Computed values

CsCl-type SrO by DFT (r2SCAN) => compression modulus 102 GPa [experiment: SrO (Fm-3m): bulk modulus = 90.6 GPa (isothermal, powder XRD compression)]
cubic W₂Ni₂Cu₃CaO₁₂ in Pn3̄ by DFT (r2SCAN) => compression modulus 191 GPa
monoclinic OsTl₂COBr₂F₃ in P2₁/c by r2SCAN+rVV10 => compression modulus 17 GPa
hexagonal Mn₃V₂Ge in P6₃/mmc by DFT (r2SCAN) => compression modulus 67 GPa